First-principles data

crystal; symmetry; system; measured; method; result
CuNbF6; P42/mcm; (112) surface; -; r²SCAN+rVV10; surface energy 0.3 J/m²
Co₅Al₄Ge; P4/mmm, tetragonal; -; -; r²SCAN; "shear modulus 110 GPa; Young's modulus 274 GPa"
Mg₂ZnAs₂; P3m1, trigonal; -; -; r²SCAN+rVV10; bulk modulus 65 GPa
PtSe; P4₂/mmc, tetragonal; -; -; HSE06, with r²SCAN's spin-orbit correction; calculated band gap in the cell 1.07 eV
Cd2Sn2As3P; C2; -; -; r²SCAN; "bulk modulus 58 GPa; shear modulus 27 GPa; Young's modulus 70.4 GPa"
Re₂C (101̄3) surface; P6₃/mmc, hexagonal; -; -; r²SCAN; work function 5.0 eV
Al2Se3; Cc; -; band gap 3.1 eV (α, monoclinic); HSE; calculated least direct gap 2.92 eV
Rb₂AlH₄F; P4/mmm, tetragonal; -; -; r²SCAN; "density 2.59 g/cm³; energy above competing phases 35 meV/atom; cohesive energy 2.84 eV/atom"
NdFe₂Ge₂; I4/mmm, tetragonal; -; -; r²SCAN; volume 18 Å³ per atom
AgAlGeTe₄; I4̄, tetragonal; -; -; r²SCAN+rVV10; volume 31 Å³ per atom
NbCoB₃; Cmcm, orthorhombic; -; -; GGA-PBEsol; formation energy -0.7 eV per atom
InSbTe3; P21/m; -; -; r²SCAN+rVV10; magnetic moment 0.0 μB per atom
ZrTi₂O; Cmmm, orthorhombic; -; -; r²SCAN; volume 15 Å³ per atom
Ni4Ta2O9; P-3c1; -; -; r²SCAN; calculated band gap 2.5 eV
Mo4Fe4Si7; I4/mmm; -; -; r²SCAN; volume 13 Å³ per atom
ZnBeO₂ (102) surface; I4̄2d, tetragonal; -; -; r²SCAN; ionization energy 6.6 eV